Computed values

Be₂Zn₃Se₄Te in R3m, No. 160 by r2SCAN meta-GGA → frequency of the lowest Γ-point optical mode (negative values denote imaginary frequencies) 41.05 cm^-1, orientation-averaged phonon thermal conductivity at 300 K 15.40 W/m·K, basal-plane (⊥ c) lattice thermal conductivity at T = 300 K 17.37 W/m·K, mean κ_lat of the monoisotopic crystal at T = 300 K 16.45 W/m·K
K₂NaInF₆ in I4/m, No. 87, with the lattice vectors of Rb₂NaInF₆ by SevenNet-l3i5 (machine-learned potential) → frequency of the lowest Γ-point optical mode (negative values denote imaginary frequencies) -50.77 cm^-1
Ti₂VCu in P4₂/mmc, No. 131 by r2SCAN meta-GGA → frequency of the lowest Γ-point optical mode (negative values denote imaginary frequencies) 145.5 cm^-1
CaAl2S4 in R-3m, +4.5% shear strain between [1-100] and [0001] by rVV10 → frequency of the lowest Γ-point optical mode (negative values denote imaginary frequencies) 53.09 cm^-1
CaAgSCl in R-3m, No. 166, with the lattice vectors of CaAgSeCl by HSE06+D3 → frequency of the lowest Γ-point optical mode (negative values denote imaginary frequencies) 46.28 cm^-1
Ga₂MoWO₈F₂ in P-4m2, No. 115, under uniaxial strain of -0.8% in the [100] direction by HSE06 hybrid DFT → frequency of the lowest Γ-point optical mode (negative values denote imaginary frequencies) -54.80 cm^-1
SiAsS in P-1, No. 2, uniaxially strained by +2.4% along [100], zero transverse strain by HSE06+D3 → frequency of the lowest Γ-point optical mode (negative values denote imaginary frequencies) 112.4 cm^-1
WO3 in P4/nmm, +3% shear strain between [001] and [110] by r2SCAN meta-GGA → frequency of the lowest Γ-point optical mode (negative values denote imaginary frequencies) -173.3 cm^-1
NbPt₃ in I4/mmm, No. 139 by PET-OMat-S (machine-learned potential) → frequency of the lowest Γ-point optical mode (negative values denote imaginary frequencies) 111.0 cm^-1
corundum-type V₂O₃, -3.6% equibiaxial strain in (10-10), other strain components zero by PET-OMat-S (machine-learned potential) → frequency of the lowest Γ-point optical mode (negative values denote imaginary frequencies) 224.2 cm^-1
PtRh2Cd in Cmmm by HSE03 → frequency of the lowest Γ-point optical mode (negative values denote imaginary frequencies) 70.21 cm^-1
YCuSn in P6₃mc, No. 186, with the lattice vectors of ZrCuSn by HISS → frequency of the lowest Γ-point optical mode (negative values denote imaginary frequencies) 126.8 cm^-1
V2NAs in P63/mmc by DFT (PBEsol) → frequency of the lowest Γ-point optical mode (negative values denote imaginary frequencies) 111.4 cm^-1, basal-plane ρ_e-ph at 300 K 37.67 μΩ-cm, c-axis electron-phonon resistivity at 300 K 32.69 μΩ-cm, dimensionless electron–phonon coupling λ_el-ph 0.688, electronic MFP λ_e (T = 300 K) 2.726 nm
NbRuIrCo in Pmmm, No. 47, pressurized to 4.5 GPa by HSE06 hybrid DFT → frequency of the lowest Γ-point optical mode (negative values denote imaginary frequencies) 157.3 cm^-1
HfZrPtS₆ in P3m1, No. 156, biaxial ε_∥ = +0.75%, (0001) plane by rVV10 → frequency of the lowest Γ-point optical mode (negative values denote imaginary frequencies) 23.27 cm^-1
Ru₃Ga in Fm-3m, No. 225, with the lattice vectors of Fe₃Ga by DFT-LDA → frequency of the lowest Γ-point optical mode (negative values denote imaginary frequencies) 297.1 cm^-1